Simulation summary

Q: What does r2SCAN+D3(BJ) give for Bi substituting for Te in AgHg2InTe4 [I-42m] (1 in 16) (remark: doubtful: it includes the strain energy of another functional's geometry)?
A: The substitutional energy is 1.25 eV.

Task: estimate the MACE-MPA-0 (machine-learned potential) result for niobium at the germanium position (Nb_Ge) in A15-type V3Ge (1 of 8 replaced).
Answer: substitutional energy 1.61 eV

Q: What does HSE06 give for Cl substituting for B in PdNi2B [Cmcm] (1 in 6) (remark: doubtful: it relaxed to a cell whose proportions differ from the given one's by over 8%)?
A: The substitutional energy is 2.70 eV.

Task: estimate the HSE06 result for bromine at the oxygen position (Br_O) in CdO [#225] (1 of 16 replaced) (remark: doubtful: it includes the strain energy of another functional's geometry).
Answer: substitutional energy 2.97 eV

Q: What does LDA give for gallium at the aluminum position (Ga_Al) (site 3 of 3) in Zn2InAl3O8 [#1] (1 of 6 replaced) (remark: doubtful: it includes the strain energy of another functional's geometry)?
A: The substitutional energy is 3.11 eV.

Q: What does PBEsol give for Lu substituting for Ba in Ba2Nb5O9 [P4/mmm] (1 in 4)?
A: The substitutional energy is 2.28 eV.

Q: What does PBEsol give for arsenic at the phosphorus position (As_P) (4-fold site) in CaBe2Ge2-type ThCo2P2 (1 of 12 replaced)?
A: The substitutional energy is 0.96 eV.

Q: What does HSE06 give for Hg substituting for Zn in Au2ZnAt4 [P-42m] (1 in 4)?
A: The substitutional energy is 0.69 eV.

Q: What does PBEsol give for chlorine at the oxygen position (Cl_O) (4-fold site) in BaTiAs2O8 [#147] (1 of 24 replaced)?
A: The substitutional energy is 1.99 eV.

Task: estimate the HSE06 result for silver at the gold position (Ag_Au) (next to 4 Al and 9 Au) in Au7Al5 [#12] (1 of 21 replaced).
Answer: substitutional energy 0.16 eV

Q: What does PBEsol give for zinc at the aluminum position (Zn_Al) in Ag4Cu3Al [#156] (1 of 4 replaced)?
A: The substitutional energy is 0.03 eV.

Q: What does PBEsol+D3(BJ) give for Se substituting for S (2-fold site) in NaBS2 [R-3c] (1 in 24) (remark: doubtful: it includes the strain energy of another functional's geometry)?
A: The substitutional energy is 0.96 eV.

Task: estimate the PBEsol result for copper at the iridium position (Cu_Ir) in Mo6IrPt [#200] (1 of 4 replaced).
Answer: substitutional energy 0.70 eV

Task: estimate the HSE06 result for nickel at the copper position (Ni_Cu) (site 1 of 4) in zeta-Cu10Sn3 [#176] (1 of 20 replaced) (remark: doubtful).
Answer: substitutional energy 0.08 eV

Q: What does r²SCAN give for tungsten at the bismuth position (W_Bi) in LiBiO3 [#161] (1 of 8 replaced) (remark: doubtful: two programs disagree under PBEsol)?
A: The substitutional energy is -5.82 eV.

Q: What does r²SCAN give for copper at the nickel position (Cu_Ni) in SrNi2Ge [#194] (1 of 16 replaced)?
A: The substitutional energy is 0.21 eV.

Task: estimate the SOGGA11 result for cadmium at the gallium position (Cd_Ga) (site 3 of 3) in Ga3AlNAs3 [#25] (1 of 12 replaced) (remark: doubtful: it includes the strain energy of another functional's geometry).
Answer: substitutional energy 0.68 eV

Task: estimate the PBEsol result for sulfur at the oxygen position (S_O) (3-fold site) in NaRuBi2O6 [#146] (1 of 18 replaced).
Answer: substitutional energy 2.32 eV

Task: estimate the r2SCAN+D3(BJ) result for nitrogen at the sulfur position (N_S) (site 1 of 3) in In5Ga3Se5S3 [#156] (1 of 9 replaced).
Answer: substitutional energy 3.00 eV

Q: What does OFR2 give for antimony at the silicon position (Sb_Si) (site 3 of 3) in Fe4TiSi3 [#123] (1 of 12 replaced) (remark: doubtful: it includes the strain energy of another functional's geometry)?
A: The substitutional energy is 3.46 eV.

Task: estimate the r²SCAN result for hafnium at the zirconium position (Hf_Zr) in Zr2S [#194] (1 of 16 replaced).
Answer: substitutional energy 0.11 eV

Q: What does SG4 give for Zn substituting for In (site 1 of 2) in In3Te4 [R-3m] (1 in 12) (remark: doubtful: it includes the strain energy of another functional's geometry)?
A: The substitutional energy is 0.35 eV.

Task: estimate the HSE06 result for Pt substituting for Au in YRhAuAg [Pmmm] (1 in 8) (remark: doubtful).
Answer: substitutional energy -1.12 eV

Q: What does MACE-MPA-0+D3(BJ) (machine-learned potential) give for silicon at the oxygen position (Si_O) (6-fold site) in Ba3SrNb2O9 [#164] (1 of 18 replaced)?
A: The substitutional energy is 7.99 eV.

Q: What does PBEsol give for tellurium at the phosphorus position (Te_P) in Hg2SnSiP4 [#82] (1 of 16 replaced) (remark: doubtful)?
A: The substitutional energy is 0.79 eV.

Task: estimate the PBEsol result for gallium at the silicon position (Ga_Si) in LiSr2SiO4F [#11] (1 of 4 replaced).
Answer: substitutional energy 6.30 eV

Task: estimate the LDA result for aluminum at the zinc position (Al_Zn) in HgZnSe2 [#115] (1 of 8 replaced) (remark: doubtful: it includes the strain energy of another functional's geometry).
Answer: substitutional energy -0.14 eV

Q: What does r2SCAN-L give for Au substituting for Ni in CaNi2Cu4 [I4/mmm] (1 in 8) (remark: doubtful: it includes the strain energy of another functional's geometry)?
A: The substitutional energy is -0.38 eV.

Task: estimate the PBEsol result for cobalt at the iridium position (Co_Ir) (next to 4 Ir and 4 Ni) in La2Ir5Ni5 [#47] (1 of 10 replaced).
Answer: substitutional energy 0.61 eV

Task: estimate the HSE06 result for cadmium at the silver position (Cd_Ag) in Au3AgSn3 [#148] (1 of 4 replaced).
Answer: substitutional energy -0.07 eV

Task: estimate the LDA result for bismuth at the strontium position (Bi_Sr) in BaSr2Sc2O6 [#139] (1 of 6 replaced) (remark: doubtful: it includes the strain energy of another functional's geometry).
Answer: substitutional energy 5.51 eV

Q: What does AM05 give for Te substituting for As (site 3 of 3) in Ga7P2As5 [I-4m2] (1 in 10) (remark: doubtful: it includes the strain energy of another functional's geometry)?
A: The substitutional energy is 1.22 eV.